Simulation summary

bare RuAl(110), surface Ru atom (bonded to 6 Al and 4 Ru, and to B and Cl of the adsorbate; 0.1 Å above the adsorbate-free surface's top heavy atom; one of 2 alike) beside reacted BCl3 (split into BCl2 (on Ru) and Cl (on Al and Ru)), coverage 1.00 per nm²; r2SCAN ΔSCF on r2SCAN+rVV10 geometries (remark: its lab check passed, but had no case like this; other products may be lower); core-level Ru 3d5/2 binding-energy shift (relative to the substrate's own line): 0.26 eV; initial-state part of the Ru 3d5/2 shift (relative to the substrate's own line): 0.27 eV; final-state (screening) part of the Ru 3d5/2 shift (relative to the substrate's own line): -0.01 eV